O5SeSn [C2/c]
functional: r²SCAN
average of the 6 shortest interatomic distances from the Sn site: 2.076 Å

SSe3SnTe2Zr2 [Cm]
functional: r2SCAN+D3(BJ)
average of the 6 shortest interatomic distances from the Sn site: 2.803 Å

Hf2Se6Sn [C2/m]
functional: r2SCAN+rVV10
average of the 6 shortest interatomic distances from the Sn site: 2.712 Å

C3HgN6Sn2 [C2/m]
functional: r²SCAN
average of the 6 shortest interatomic distances from the Sn site: 2.619 Å

PtS2Se6Sn3 [P2/m]
functional: HSE06+D3
average of the 6 shortest interatomic distances from the Sn site: 2.667 Å

Pd2S6Sn [C2/m]
functional: r2SCAN+D3(BJ)
average of the 6 shortest interatomic distances from the Sn site: 2.548 Å

SeSn3Te5Zn3 [P2/m]
functional: r²SCAN
average of the 6 shortest interatomic distances from the Sn site: 3.080 Å

Se4SnTa [C2/m]
functional: r2SCAN+rVV10
average of the 6 shortest interatomic distances from the Sn site: 2.750 Å